CrFePtNi (Pmm2, no. 25) by DFT (PBEsol) -> calculated bandgap 0.00 eV
SnC (P63mc) by DFT (PBEsol) -> direction-averaged hole mass mh (harmonic mean) 0.223 mₑ
ZrTiN2 (P4/mmm) by DFT (PBE) -> average volume per atom 11.0 Å^3/atom
RuNiAl2 (P4/mmm, no. 123), -0.5% [100] uniaxial strain by PET-OMat-S (machine-learned potential) -> strain energy per atom 0.210 meV per atom, uniaxial stress (+ tensile, − compressive) -1.011 GPa